First-principles data

## the gas-phase protolysis B(CH3)2(OH) + H2O → B(CH3)(OH)2 + CH4
r²SCAN-D4//ωB97X-D3(BJ) results
remark: the same calculation in ωB97M-V missed its lab check on activation energies
ΔH‡ (298 K, singlet path, vs. separated reactants): 104.5 kJ/mol

## Ga2O3 in the amorphous state, O atom (bonded to 3 Ga; 2.68 Å from the defect) at interstitial H (charge -1; as H on metal; nearest metals Ga at 1.6 Å, Ga at 2.0 Å, Ga at 2.7 Å, Ga at 2.9 Å and Ga at 2.9 Å)
HSE06 on r²SCAN geometries results
remark: such values missed their lab check; a learned potential made the glass; usually not the lowest form at this charge
¹⁷O quadrupolar coupling constant C_Q: 5.52 MHz

## hydrolysis of the Si–O bond in the SiO2 cluster model SiF3-OSi(OH)3 by H2O in aqueous solution, 4 additional explicit water molecules, pure water, associative mechanism
ωB97M-V/C-PCM//B3LYP-D4 results
remark: this method missed its lab check
G(reactant complex) − G(separated reactants) at 25 °C: 14.4 kJ/mol
ΔG(INT1, adduct) at 25 °C relative to separated reactants: 12.1 kJ/mol
ΔG‡(TS2, H transfer) measured from the separated reactants at 25 °C: 19.1 kJ/mol
second-intermediate free energy referenced to the free reactants (adduct, 25 °C): 18.9 kJ/mol
Gibbs energy ΔG of transition state 3 (hydrogen transfer step) with respect to infinitely separated reactants at 25 °C: 39.9 kJ/mol
ΔG(separated reactants → adduct IM3) at 25 °C: 28.9 kJ/mol

## aqueous Ge(SiH3)(OH)F-SiH3 + HF2⁻ reaction (Ge–Si cleavage, SiGe cluster model), explicit solvation by 3 further H2O, 1 mol dm⁻³ etchant, by an associative mechanism
PBE0-D3(BJ)/SMD//B3LYP-D4 results
remark: this method missed its lab check; ωB97M-V's barriers for Ge and SiGe are far above those from measured etch rates
maximum Gibbs energy rise from the reactants or any minimum to a later transition state at 25 °C: 142.2 kJ/mol
log₁₀(k_TST/s⁻¹) per bond (25 °C, [etchant] = 1 M): -12.1

## Co (Fm-3m), interstitial C paired with Ti substituting for Co, separated by 2.05 Å, 4 host atoms adjacent to both, 5 Co around C, 108-site supercell
PBEsol on rescaled r²SCAN geometries results
remark: not checked against measurements
binding energy of the complex (positive if association is favoured): -0.187 eV

## Zn on Hf's site near the interface of amorphous HfO2 on amorphous In3GaZn2O8, 0.1 Å into the amorphous In3GaZn2O8 from interface 1, at a site bonded to 6 O
hybrid DFT (HSE06) results
remark: one site in one model
total spin magnetization in charge state -2: 0.00 μ_B
shortest bond length of the Zn atom, to O, charge state -2: 1.993 Å
IAO charge of the Zn atom, charge state -2: 1.52 e

## (101) surface of α-cristobalite SiO2 with a single-silanol density of 4.9 nm⁻², O atom (in C9H17N2O3Zr; bonded to 2 O) of the adsorbed product of the step O-Zr(C5H5)(NMe2)2* + O3 → O-Zr(NMe2)2(C5H5O3)* (earlier: ZrCp(NMe2)3 binds at O-H and loses NMe2 as HNMe2), surface coverage 0.61 nm⁻²
PBEsol ΔSCF on r²SCAN+rVV10 geometries results
remark: its lab check passed, but had no case like this; the product may have lower forms; less sure, as electrons probably drifted into a level that the hole pulls down
O 1s binding energy (referenced to the vacuum level of the adsorbate-free surface, calibrated to one measured line): 540.07 eV
XPS chemical shift of O 1s from the substrate component: 2.13 eV

## non-crystalline In-Ga oxide of metal composition In:Ga = 1:5, Ga atom (bonded to 5 O; 3.86 Å from the defect) at an O vacancy (charge 0; the missing O was bonded to 1 In and 2 Ga; nearest metals Ga at 1.4 Å, In at 2.0 Å, Ga at 2.7 Å, Ga at 2.9 Å and Ga at 3.3 Å)
LAK on r²SCAN geometries results
remark: such values missed their lab check; a learned potential made the glass
⁷¹Ga NMR quadrupolar coupling parameter C_Q: -7.0 MHz

## O vacancy with extra NH, near the a-La2O3/a-SiO2 interface, d_int = 0.5 Å (in a-La2O3, from interface #1)
hybrid DFT (HSE06) results
remark: one site in one model
total spin magnetization in charge state -1: 1 μ_B
largest atomic Hirshfeld spin population, on La, charge state -1: 0.16 μ_B

## wurtzite GaN with Li on 8.33% of the cation sites and Ti on 16.7% of the cation sites, stress-free, one quasi-random Ga36Ti8Li4N48 cell, lowest unconstrained path found for polarization reversal in 48 formula units
DFT-LDA results
remark: not checked against measurements
polarisation switching barrier: 78.8 meV per formula unit

## ferroelectric o-phase (Pca21) Hf0.5Zr0.5O2 (001) layer between two grounded Mo (110) contacts, 8 cation planes thick, ordered alloy, bcc Mo strained to fit the film, single domain, polarization counted from cubic fluorite, with In in place of all the outermost cations and 1/2 O removed for each outermost cation at its top interface, at the top electrode
RPBE on r²SCAN+rVV10 geometries results
remark: the same calculation in r2SCAN+rVV10 missed its lab check; an interface reacted; includes any change in the interface's bonding
electron barrier with polarization pointing away from the electrode minus that with it pointing toward the electrode: 0.93 eV

## reconstructed variant of F-bearing amorphous Al2O3, recoil ejection of AlF from the surface, 1.11 nm² cell, 0 K, one simulation of a 18.28 eV kick along the outward normal to the whole AlF unit, which is anchored by 3 Al-O bonds and whose Al sits 1.40 Å below the top atom
r²SCAN molecular dynamics results
remark: a learned potential made the glass
maximum attractive force on the departing AlF: 7.04 eV/Å
AlF displacement along the outward normal at peak force: 1.20 Å
outgoing polar angle θ_out of AlF at the point of escape: 35 degrees
lateral center-of-mass kinetic energy of AlF upon detachment from the surface: 1.18 eV
rotation-vibration kinetic energy of the AlF fragment as it breaks free of the surface: 0.23 eV
slab kinetic energy as AlF clears the surface: 1.94 eV